Relaxed structures from a DFT study of Se on Pt's site at the intrinsic stacking fault on (111) in Pt (Fm-3m)

They can include metastable forms and reference structures, such as a clean host or a free molecule. Learned potentials proposed many of the starting structures, and made any amorphous part.

A guest at one site (Pt131Se), relaxed in r2SCAN with the slip held:
132
Lattice="8.3613 -4.8274 0 0 9.6548 0 0 0 25.1164" pbc="T T T"
Pt 5.573 -3.218 2.23
Pt 1.396 -0.804 2.233
Pt 4.178 -0.804 2.233
Pt 6.962 -0.8 2.226
Pt 0.001 1.611 2.235
Pt 2.787 1.609 2.242
Pt 5.573 1.611 2.235
Pt 1.393 4.019 2.236
Pt 4.18 4.019 2.236
Pt 6.973 4.027 2.226
Pt 0 6.437 2.23
Pt 2.787 6.428 2.223
Pt 6.966 -4.016 4.509
Pt 5.568 -1.605 4.507
Pt 8.346 -1.6 4.496
Pt 1.392 0.809 4.517
Pt 4.183 0.808 4.516
Pt 6.97 0.812 4.509
Pt 2.787 3.209 4.525
Pt 5.59 3.228 4.495
Pt 1.394 5.622 4.507
Pt 4.18 5.621 4.506
Pt 2.787 8.024 4.487
Pt 0.006 8.051 4.508
Pt 6.974 -2.406 6.775
Pt 0.003 0.013 6.781
Pt 2.787 0.001 6.759
Pt 5.571 0.011 6.78
Pt 1.41 2.404 6.802
Pt 4.166 2.405 6.798
Pt 6.962 2.421 6.774
Pt 0.008 4.825 6.782
Pt 2.786 4.808 6.785
Pt 5.567 4.826 6.782
Pt 1.395 7.242 6.77
Pt 4.178 7.24 6.768
Pt 5.564 -3.18 9.04
Pt 8.348 -3.178 9.039
Pt 1.382 -0.79 9.044
Pt 4.187 -0.795 9.045
Pt 6.971 -0.774 9.044
Pt 5.58 1.651 9.04
Pt 1.395 4.042 9.04
Pt 4.176 4.045 9.04
Pt 6.961 4.054 9.043
Pt 2.784 6.446 9.038
Pt 0.003 6.474 9.04
Se 2.815 1.316 9.481
Pt 6.991 0.796 11.348
Pt 0.019 3.219 11.344
Pt 5.555 3.221 11.346
Pt 2.787 3.27 11.35
Pt 6.945 5.624 11.346
Pt 1.393 5.65 11.345
Pt 4.178 5.65 11.347
Pt 5.605 -1.625 11.357
Pt 1.343 0.788 11.417
Pt 4.234 0.785 11.432
Pt 8.331 3.205 11.356
Pt 2.785 8.034 11.373
Pt 8.351 -3.206 13.698
Pt 4.174 -0.818 13.715
Pt 6.954 -0.797 13.689
Pt 2.786 1.617 13.716
Pt 5.587 1.622 13.703
Pt 1.383 4.022 13.691
Pt 4.191 4.021 13.693
Pt 6.982 4.03 13.689
Pt 0.003 6.436 13.688
Pt 2.787 6.42 13.695
Pt 5.572 6.435 13.689
Pt 1.401 8.839 13.712
Pt 5.576 -1.611 15.997
Pt 8.359 -1.607 15.992
Pt 1.391 0.805 15.999
Pt 4.183 0.805 16
Pt 6.97 0.804 15.995
Pt 2.787 3.221 15.993
Pt 5.576 3.221 15.994
Pt 8.36 3.216 15.996
Pt 1.393 5.631 15.991
Pt 4.182 5.632 15.992
Pt 6.966 5.631 15.993
Pt 2.787 8.043 16.003
Pt 4.181 -2.414 18.26
Pt 6.971 -2.413 18.257
Pt 0 -0.001 18.26
Pt 2.787 0.001 18.264
Pt 5.574 0 18.262
Pt 1.395 2.414 18.259
Pt 4.179 2.414 18.26
Pt 6.965 2.414 18.258
Pt 0 4.827 18.258
Pt 2.787 4.827 18.256
Pt 5.574 4.828 18.258
Pt 1.393 7.24 18.26
Pt 5.575 -3.218 20.525
Pt 1.392 -0.804 20.531
Pt 4.181 -0.804 20.531
Pt 6.97 -0.806 20.527
Pt 0.001 1.608 20.529
Pt 2.787 1.609 20.534
Pt 5.573 1.608 20.53
Pt 8.36 1.609 20.525
Pt 1.395 4.023 20.528
Pt 4.179 4.023 20.528
Pt 6.965 4.022 20.527
Pt 2.787 6.439 20.527
Pt 2.787 -1.608 22.803
Pt 5.576 -1.61 22.8
Pt 1.392 0.804 22.808
Pt 4.182 0.804 22.808
Pt 6.968 0.803 22.8
Pt 0.002 3.217 22.802
Pt 2.787 3.22 22.806
Pt 5.572 3.217 22.802
Pt 8.359 3.218 22.8
Pt 1.394 5.633 22.799
Pt 4.18 5.634 22.799
Pt 6.967 5.631 22.8
Pt 4.182 -2.412 25.072
Pt 6.97 -2.416 25.073
Pt 2.787 0.001 25.079
Pt 5.576 -0.001 25.078
Pt 1.395 2.414 25.08
Pt 4.179 2.414 25.08
Pt 6.966 2.412 25.073
Pt 0.002 4.827 25.073
Pt 2.787 4.828 25.077
Pt 5.572 4.827 25.072
Pt 8.359 4.827 25.078
Pt 1.392 7.243 25.072

A guest at one site (Pt131Se), relaxed in r2SCAN with the slip held:
132
Lattice="8.3613 -4.8274 0 0 9.6548 0 0 0 25.1164" pbc="T T T"
Pt 5.557 -3.208 2.216
Pt 1.394 -0.803 2.237
Pt 4.179 -0.798 2.232
Pt 6.966 -0.813 2.229
Pt 0 1.603 2.24
Pt 2.804 1.62 2.216
Pt 5.58 1.612 2.231
Pt 1.395 4.015 2.229
Pt 4.183 4.03 2.232
Pt 6.968 4.025 2.237
Pt 0 6.413 2.21
Pt 2.781 6.44 2.231
Pt 6.98 -4.03 4.515
Pt 2.778 -1.599 4.51
Pt 5.577 -1.61 4.506
Pt 1.381 0.798 4.515
Pt 4.174 0.81 4.504
Pt 6.969 0.805 4.5
Pt 0 3.201 4.506
Pt 2.785 3.217 4.506
Pt 5.583 3.228 4.51
Pt 1.393 5.632 4.5
Pt 4.187 5.637 4.504
Pt 0 8.047 4.491
Pt 4.179 -2.395 6.779
Pt 6.964 -2.4 6.764
Pt 2.788 0.025 6.772
Pt 5.574 0.021 6.775
Pt 1.397 2.427 6.764
Pt 4.182 2.432 6.779
Pt 6.969 2.416 6.773
Pt 0 4.827 6.77
Pt 2.788 4.849 6.775
Pt 5.573 4.852 6.772
Pt 1.393 7.243 6.773
Se 0 9.497 7.236
Pt 5.578 -3.207 9.047
Pt 6.966 -0.796 9.045
Pt 0 1.641 9.049
Pt 2.784 1.62 9.047
Pt 1.395 4.031 9.045
Pt 1.444 -0.834 9.114
Pt 4.195 -0.796 9.051
Pt 5.559 1.604 9.057
Pt 4.166 4.031 9.051
Pt 6.918 3.993 9.114
Pt 0 6.419 9.063
Pt 2.802 6.431 9.057
Pt 6.973 -4.018 11.37
Pt 2.813 -1.623 11.373
Pt 5.585 -1.609 11.357
Pt 1.388 0.809 11.37
Pt 4.167 0.797 11.362
Pt 6.961 0.811 11.361
Pt 0 3.241 11.355
Pt 2.776 3.218 11.357
Pt 5.548 3.204 11.373
Pt 1.4 5.639 11.361
Pt 4.194 5.625 11.362
Pt 0 8.041 11.387
Pt 1.398 -0.803 13.696
Pt 4.188 -0.803 13.698
Pt 6.968 -0.804 13.692
Pt 0 1.611 13.69
Pt 2.79 1.609 13.692
Pt 5.576 1.605 13.698
Pt 1.393 4.023 13.692
Pt 4.173 4.024 13.698
Pt 6.963 4.024 13.696
Pt 0 6.437 13.695
Pt 2.785 6.433 13.698
Pt 5.571 6.436 13.692
Pt 6.967 -4.022 15.988
Pt 2.786 -1.608 15.992
Pt 5.574 -1.609 15.991
Pt 1.394 0.805 15.988
Pt 4.181 0.807 15.993
Pt 6.969 0.802 15.992
Pt 0 3.216 15.989
Pt 2.788 3.218 15.991
Pt 5.575 3.219 15.992
Pt 1.392 5.63 15.992
Pt 4.181 5.635 15.993
Pt 0 8.045 15.99
Pt 4.181 -2.413 18.255
Pt 6.969 -2.415 18.254
Pt 0 -0.001 18.255
Pt 2.786 0 18.255
Pt 5.574 0 18.253
Pt 1.393 2.413 18.254
Pt 4.18 2.414 18.255
Pt 6.968 2.414 18.255
Pt 0 4.827 18.253
Pt 2.787 4.828 18.253
Pt 5.576 4.827 18.255
Pt 1.393 7.242 18.255
Pt 5.575 -3.218 20.524
Pt 1.394 -0.805 20.528
Pt 4.181 -0.805 20.523
Pt 6.968 -0.804 20.521
Pt 0 1.609 20.526
Pt 2.787 1.609 20.524
Pt 5.573 1.609 20.522
Pt 1.393 4.023 20.521
Pt 4.18 4.023 20.523
Pt 6.967 4.022 20.528
Pt 0 6.436 20.522
Pt 2.788 6.437 20.522
Pt 6.968 -4.023 22.8
Pt 2.789 -1.61 22.801
Pt 5.577 -1.609 22.796
Pt 1.393 0.804 22.8
Pt 4.179 0.803 22.796
Pt 6.967 0.806 22.794
Pt 0 3.22 22.799
Pt 2.785 3.218 22.796
Pt 5.572 3.217 22.801
Pt 1.395 5.634 22.794
Pt 4.182 5.631 22.796
Pt 0 8.046 22.799
Pt 4.175 -2.409 25.066
Pt 6.967 -2.417 25.073
Pt 0 -0.001 25.079
Pt 2.786 0.002 25.073
Pt 5.574 0.001 25.07
Pt 1.394 2.41 25.073
Pt 4.187 2.418 25.066
Pt 6.97 2.414 25.071
Pt 0 4.819 25.063
Pt 2.787 4.828 25.07
Pt 5.576 4.83 25.073
Pt 1.392 7.241 25.071

A guest at one site (Pt131Se), relaxed in r2SCAN with the slip held:
132
Lattice="8.3613 -4.8274 0 0 9.6548 0 0 0 25.1164" pbc="T T T"
Pt 5.572 -3.187 2.233
Pt 8.355 -3.182 2.223
Pt 1.388 -0.801 2.226
Pt 4.186 -0.801 2.226
Pt 6.969 -0.777 2.233
Pt 5.581 1.645 2.223
Pt 1.392 4.042 2.219
Pt 4.182 4.042 2.219
Pt 6.967 4.05 2.233
Pt 2.787 6.439 2.225
Pt 0.002 6.468 2.233
Se 2.787 1.371 2.617
Pt 6.959 -4.012 4.515
Pt 5.586 -1.613 4.524
Pt 6.977 0.815 4.515
Pt 0.005 3.23 4.509
Pt 2.787 3.24 4.499
Pt 5.569 3.23 4.509
Pt 8.349 3.215 4.524
Pt 1.392 5.633 4.511
Pt 4.182 5.633 4.511
Pt 2.787 8.024 4.53
Pt 1.357 0.784 4.566
Pt 4.217 0.784 4.566
Pt 6.977 -2.412 6.797
Pt 2.787 -0.01 6.823
Pt 5.584 -0.006 6.806
Pt 1.397 2.42 6.803
Pt 4.177 2.42 6.803
Pt 6.958 2.415 6.797
Pt 0 4.829 6.794
Pt 2.787 4.836 6.794
Pt 5.575 4.829 6.794
Pt 8.352 4.822 6.806
Pt 1.389 7.237 6.798
Pt 4.185 7.237 6.798
Pt 5.577 -3.218 9.061
Pt 4.19 -0.804 9.071
Pt 6.985 -0.813 9.074
Pt 0 1.602 9.066
Pt 2.787 1.61 9.073
Pt 5.574 1.602 9.066
Pt 8.359 1.61 9.061
Pt 1.399 4.029 9.062
Pt 4.175 4.029 9.062
Pt 6.95 4.015 9.074
Pt 2.787 6.452 9.068
Pt 1.384 8.851 9.071
Pt 2.787 -1.603 11.364
Pt 5.579 -1.61 11.361
Pt 1.393 0.804 11.368
Pt 4.181 0.804 11.368
Pt 6.97 0.802 11.361
Pt 0.008 3.215 11.367
Pt 2.787 3.221 11.365
Pt 5.566 3.215 11.367
Pt 8.357 3.218 11.361
Pt 1.395 5.636 11.358
Pt 4.18 5.636 11.358
Pt 6.965 5.629 11.361
Pt 5.574 -3.218 13.685
Pt 1.396 -0.806 13.691
Pt 4.178 -0.806 13.691
Pt 6.963 -0.802 13.689
Pt -0.001 1.611 13.693
Pt 2.787 1.609 13.695
Pt 5.575 1.611 13.693
Pt 1.391 4.021 13.691
Pt 4.183 4.021 13.691
Pt 6.972 4.026 13.689
Pt 0 6.436 13.685
Pt 2.787 6.431 13.686
Pt 6.967 -4.023 15.984
Pt 2.787 -1.61 15.984
Pt 5.575 -1.609 15.984
Pt 1.392 0.804 15.991
Pt 4.182 0.804 15.991
Pt 6.968 0.805 15.984
Pt 0 3.218 15.986
Pt 2.787 3.218 15.99
Pt 5.574 3.218 15.986
Pt 1.394 5.632 15.983
Pt 4.18 5.632 15.983
Pt -0.001 8.046 15.984
Pt 4.182 -2.412 18.245
Pt 6.969 -2.415 18.247
Pt 6.966 2.412 18.247
Pt 0.003 4.828 18.247
Pt 5.571 4.828 18.247
Pt 1.392 7.243 18.245
Pt 2.787 0 18.251
Pt 5.577 -0.001 18.251
Pt 1.394 2.413 18.253
Pt 4.18 2.413 18.253
Pt 2.787 4.829 18.25
Pt 8.358 4.827 18.251
Pt 5.574 -3.217 20.517
Pt 1.395 -0.804 20.518
Pt 4.179 -0.804 20.518
Pt 6.962 -0.8 20.513
Pt 0.001 1.611 20.521
Pt 2.787 1.608 20.526
Pt 5.573 1.611 20.521
Pt 1.393 4.02 20.521
Pt 4.181 4.02 20.521
Pt 6.974 4.028 20.513
Pt 0 6.437 20.517
Pt 2.787 6.428 20.509
Pt 6.967 -4.016 22.796
Pt 5.568 -1.605 22.795
Pt 8.345 -1.599 22.781
Pt 1.392 0.807 22.799
Pt 4.182 0.807 22.799
Pt 6.968 0.812 22.796
Pt 2.787 3.211 22.806
Pt 5.59 3.228 22.781
Pt 1.393 5.623 22.794
Pt 4.181 5.623 22.794
Pt 0.006 8.049 22.795
Pt 2.787 8.024 22.774
Pt 2.787 -0.003 25.046
Pt 6.972 -2.407 25.068
Pt 0.006 0.011 25.073
Pt 5.568 0.011 25.073
Pt 1.403 2.409 25.08
Pt 4.171 2.409 25.08
Pt 6.964 2.42 25.068
Pt 0.004 4.827 25.073
Pt 2.787 4.808 25.074
Pt 5.571 4.827 25.073
Pt 1.394 7.239 25.063
Pt 4.18 7.239 25.063

A guest at one site (Pt131Se), relaxed in r2SCAN with the slip held:
132
Lattice="8.3613 -4.8274 0 0 9.6548 0 0 0 25.1164" pbc="T T T"
Se 0 9.424 0.351
Pt 5.579 -3.207 2.232
Pt 4.191 -0.794 2.239
Pt 6.966 -0.802 2.234
Pt 0 1.633 2.224
Pt 2.782 1.621 2.232
Pt 5.562 1.605 2.247
Pt 1.395 4.025 2.234
Pt 4.171 4.033 2.239
Pt 2.8 6.433 2.247
Pt 1.432 -0.825 2.291
Pt 6.929 4.002 2.291
Pt 0 6.415 2.253
Pt 6.971 -4.017 4.532
Pt 2.798 -1.615 4.534
Pt 5.574 -1.608 4.522
Pt 1.39 0.811 4.532
Pt 4.172 0.806 4.526
Pt 6.964 0.801 4.526
Pt 0 3.227 4.523
Pt 2.787 3.22 4.522
Pt 5.563 3.212 4.534
Pt 1.398 5.628 4.526
Pt 4.189 5.633 4.526
Pt 0 8.036 4.551
Pt 4.197 -2.421 6.808
Pt 6.973 -2.408 6.796
Pt 0 0.001 6.806
Pt 2.787 -0.006 6.8
Pt 5.572 0.001 6.796
Pt 1.389 2.419 6.796
Pt 4.165 2.406 6.808
Pt 6.959 2.414 6.804
Pt 0 4.842 6.803
Pt 2.789 4.828 6.796
Pt 5.574 4.821 6.8
Pt 1.402 7.242 6.804
Pt 5.583 -3.222 9.069
Pt 1.394 -0.805 9.069
Pt 4.183 -0.807 9.063
Pt 6.969 -0.802 9.06
Pt 0 1.611 9.066
Pt 2.778 1.605 9.069
Pt 5.569 1.609 9.063
Pt 1.392 4.026 9.06
Pt 4.179 4.021 9.063
Pt 6.967 4.022 9.069
Pt 0 6.443 9.067
Pt 2.792 6.436 9.063
Pt 6.968 -4.023 11.365
Pt 2.79 -1.611 11.361
Pt 5.576 -1.608 11.359
Pt 1.393 0.804 11.365
Pt 4.179 0.803 11.359
Pt 6.966 0.806 11.357
Pt 0 3.222 11.359
Pt 2.785 3.219 11.359
Pt 5.571 3.216 11.361
Pt 1.395 5.634 11.357
Pt 4.182 5.63 11.359
Pt 0 8.045 11.365
Pt 5.572 -3.217 13.687
Pt 1.394 -0.804 13.692
Pt 4.18 -0.803 13.686
Pt 6.967 -0.806 13.685
Pt 0 1.609 13.691
Pt 2.79 1.611 13.687
Pt 5.576 1.609 13.686
Pt 1.394 4.021 13.685
Pt 4.181 4.024 13.686
Pt 6.967 4.023 13.692
Pt 0 6.434 13.686
Pt 2.785 6.437 13.686
Pt 6.968 -4.023 15.986
Pt 2.788 -1.609 15.984
Pt 5.576 -1.609 15.982
Pt 1.393 0.804 15.986
Pt 4.18 0.804 15.982
Pt 6.967 0.805 15.98
Pt 0 3.218 15.983
Pt 2.785 3.218 15.982
Pt 5.573 3.218 15.984
Pt 1.394 5.633 15.98
Pt 4.182 5.631 15.982
Pt 0 8.046 15.985
Pt 4.175 -2.409 18.241
Pt 6.968 -2.417 18.249
Pt 2.786 0.002 18.249
Pt 5.575 0.001 18.245
Pt 1.393 2.41 18.249
Pt 4.187 2.419 18.241
Pt 6.97 2.414 18.247
Pt 0 4.819 18.238
Pt 2.787 4.828 18.245
Pt 5.576 4.829 18.249
Pt 1.392 7.242 18.247
Pt 0 -0.001 18.255
Pt 5.558 -3.208 20.505
Pt 1.395 -0.802 20.523
Pt 4.181 -0.798 20.519
Pt 6.967 -0.813 20.517
Pt 0 1.603 20.529
Pt 2.803 1.619 20.505
Pt 5.58 1.613 20.518
Pt 1.394 4.015 20.517
Pt 4.181 4.029 20.519
Pt 6.966 4.025 20.523
Pt 0 6.414 20.498
Pt 2.782 6.44 20.518
Pt 6.978 -4.028 22.804
Pt 2.781 -1.598 22.797
Pt 5.578 -1.61 22.797
Pt 1.383 0.799 22.804
Pt 4.176 0.811 22.792
Pt 6.968 0.803 22.788
Pt 0 3.2 22.798
Pt 2.783 3.218 22.797
Pt 5.58 3.229 22.797
Pt 1.393 5.631 22.788
Pt 4.186 5.638 22.792
Pt 0 8.045 22.771
Pt 4.181 -2.387 25.073
Pt 6.966 -2.395 25.06
Pt 2.793 0.035 25.063
Pt 5.576 0.031 25.072
Pt 1.395 2.433 25.06
Pt 4.18 2.44 25.073
Pt 6.964 2.418 25.066
Pt 0 4.829 25.065
Pt 2.785 4.858 25.072
Pt 5.568 4.863 25.063
Pt 1.398 7.245 25.066
